Task: estimate the LC-ωPBE-D3(BJ)/SMD//B3LYP-D4 result for the attack by the O atom of aqueous NH₂OH on MoO₃ (modeled by the MoO₂(OH)-OMoO₂OH cluster) with rupture of the Mo–O bond (plus 3 explicit H2O, etchant conc. 1 M, route beginning with attachment of the incoming group to the metal) (remark: this method missed its lab check; rough, as its top isn't a saddle; the metal has fewer neighbors than in many solids, so may react far more easily than its film; the metal may hold too few waters; ωB97M-V's barriers on metals are below measured ones; forms with a further bridge, which can be much lower, were left out).
Answer: Gibbs energy barrier at 25 °C (largest rise from the reactants or any minimum reached first) 44.7 kJ/mol and log10 of the Eyring rate per bond in s⁻¹ (25 °C, 1 mol/L of etchant) 5.0

Task: estimate the ωB97M-V/SMD//B3LYP-D4 result for the aqueous cleavage of the Si-N bond of SiH2(NH2)-NHSiH3 (a cluster model of hydrogen-rich nitride or polysilazane) by HF (3 further explicit waters, etchant at 1 mol/L, a second alternative to the lowest path found, associative path) (remark: this method missed its lab check; ωB97M-V's Si-N barriers are far below those from measured etch rates).
Answer: Gibbs energy barrier at 25 °C (largest rise from the reactants or any minimum reached first) 80.1 kJ/mol

Task: estimate the r2SCAN-D4/SMD//B3LYP-D4 result for the aqueous cleavage of the Si-O bond of Si(CH3)2(OH)-OSiH3 (a cluster model of a low-k organosilicate) by F⁻ (3 further explicit waters, etchant at 1 mol/L, associative path) (remark: this method missed its lab check).
Answer: Gibbs energy barrier at 25 °C (largest rise from the reactants or any minimum reached first) 73.0 kJ/mol and log10 of the Eyring rate per bond in s⁻¹ (25 °C, 1 mol/L of etchant) 0.0

Task: estimate the DLPNO-CCSD(T)/CBS//B3LYP-D4 plus ωB97M-V/SMD solvation result for Si–Si bond cleavage by water in the Si cluster model SiH₂(OH)-SiH(SiH₃)₂ in the aqueous phase (+3 explicit H2O, pure H2O, associative, not the lowest path found) (remark: this method missed its lab check).
Answer: Gibbs energy barrier at 25 °C (largest rise from the reactants or any minimum reached first) 100.2 kJ/mol

Q: What does LC-ωPBE-D3(BJ)/SMD//B3LYP-D4 give for aqueous Si-Ge oxidation by CH3CO3H (SiGe cluster model: SiH₂(OH)-Ge(GeH₃)₃) (stepwise oxidation mechanism, 3 additional explicit waters, etchant concentration 1 mol/L) (remark: this method missed its lab check; ωB97M-V's barriers for Ge and SiGe are far above those from measured etch rates)?
A: The Gibbs energy barrier at 25 °C (largest rise from the reactants or any minimum reached first) is 93.3 kJ/mol and the log10 of the Eyring rate per bond in s⁻¹ (25 °C, 1 mol/L of etchant) is -3.5.

Q: What does r2SCAN-D4/SMD//B3LYP-D4 give for the aqueous cleavage of the Si-H bond of Si(OSiH3)(SiH3)(OH)-H (a cluster model of silicon with oxygen) by OH⁻ (3 further explicit waters, etchant at 1 mol/L, associative path) (remark: this method missed its lab check)?
A: The Gibbs energy barrier at 25 °C (largest rise from the reactants or any minimum reached first) is 40.3 kJ/mol and the log10 of the Eyring rate per bond in s⁻¹ (25 °C, 1 mol/L of etchant) is 5.7.

Task: estimate the r2SCAN-D4/SMD//B3LYP-D4 result for the aqueous-phase attack of the OH⁻ ion that cleaves the Si–N bond of Si(NH₂)₃-NH₂ (a cluster representing silicon nitride) (extra explicit waters: 3, etchant: 1 M, mechanism: associative) (remark: this method missed its lab check; ωB97M-V's Si-N barriers are far below those from measured etch rates).
Answer: Gibbs energy barrier at 25 °C (largest rise from the reactants or any minimum reached first) 66.9 kJ/mol and log10 of the Eyring rate per bond in s⁻¹ (25 °C, 1 mol/L of etchant) 1.1

Task: estimate the ωB97M-V/C-PCM//B3LYP-D4 result for the wet-etch step in which aqueous HF₂⁻ breaks the Si-N bond of the SiCN cluster model Si(CH₃)(NH₂)₂-NHSiH₃ (1 M etchant, 3 more waters treated explicitly, associative channel, distinct from the lowest-lying path found) (remark: this method missed its lab check; ωB97M-V's Si-N barriers are far below those from measured etch rates).
Answer: Gibbs energy barrier at 25 °C (largest rise from the reactants or any minimum reached first) 79.8 kJ/mol

Q: What does LC-ωPBE-D3(BJ)/SMD//B3LYP-D4 give for Si–O bond cleavage in SiH₂(OSiH₃)–OSiH₃ (HSQ cluster model) by HF₂⁻ in aqueous solution (extra explicit waters: 3, etchant: 1 M, mechanism: associative) (remark: this method missed its lab check)?
A: The Gibbs energy barrier at 25 °C (largest rise from the reactants or any minimum reached first) is 49.3 kJ/mol and the log10 of the Eyring rate per bond in s⁻¹ (25 °C, 1 mol/L of etchant) is 4.2.

Q: What does ωB97M-V/SMD//B3LYP-D4 give for the hydrolytic cleavage of the Si–F bond in Si(OH)₂F-F in liquid water (model with 3 extra explicit waters, reacting associatively in pure water) (remark: this method missed its lab check)?
A: The Gibbs energy barrier at 25 °C (largest rise from the reactants or any minimum reached first) is 46.8 kJ/mol and the log10 of the Eyring rate per bond in s⁻¹ (25 °C, in pure water) is 4.6.

Task: estimate the ωB97M-V/C-PCM//B3LYP-D4 result for the H₃PO₄-assisted Si(NH₂)F₂-N(SiH₃)₂ + H2O reaction (aqueous Si–N cleavage, silicon nitride cluster model) (1 M etchant, 3 more waters treated explicitly, associative channel, distinct from the lowest-lying path found) (remark: this method missed its lab check; ωB97M-V's Si-N barriers are far below those from measured etch rates).
Answer: Gibbs energy barrier at 25 °C (largest rise from the reactants or any minimum reached first) 75.8 kJ/mol

Task: estimate the LC-ωPBE-D3(BJ)/SMD//B3LYP-D4 result for the aqueous cleavage of the Si-O bond of Si(OSi(OH)3)(OH)2-OSi(OH)3 (a cluster model of SiO2) by HF with H3O⁺ (explicit solvation by 3 extra waters, 1 molar etchant in preassociated form, associative channel) (remark: this method missed its lab check).
Answer: Gibbs energy barrier at 25 °C (largest rise from the reactants or any minimum reached first) 58.7 kJ/mol and log10 of the Eyring rate per bond in s⁻¹ (25 °C, 1 mol/L of preassociated etchant) 2.5